First-principles data

Crystal  System  Theory  Remark  Quadrupole coupling C_Q of ¹⁷O [MHz]
amorphous In-Ga-O with In:Ga = 1:5  O atom (bonded to 3 Ga; 2.95 Å from the defect) at an O vacancy with two H 4.2 and 7.2 Å away (charge +2; as one H on metal and a hydroxyl; the missing O was bonded to 3 Ga; the metals nearest to the vacant site are Ga at 1.9 Å, Ga at 2.2 Å, Ga at 2.3 Å, Ga at 3.0 Å and Ga at 3.0 Å)  LAK on r2SCAN geometries  such values missed their lab check; a learned potential made the glass  6.75